Simulation summary

compound, system, theory, remark, "log10 k (k in s⁻¹, reaction from the adsorbed state, 25 °C)", "log10 k (k in s⁻¹, reaction from the adsorbed state, 250 °C)", "log10 k (k in s⁻¹, reaction from the adsorbed state, 600 °C)"
"hydroxylated α-cristobalite SiO2(101) (4.9 OH/nm², single silanols)", "etch step (*O)3Si(CH3) + HCl(g) → (*O)3SiCl + CH4(g) (HCl replacing CH3), A_cell = 1.63 nm²", transition-state theory on rev-vdW-DF2//r2SCAN+rVV10, r2SCAN+rVV10 missed its lab check on barriers, -22.0, -7.2, 0.6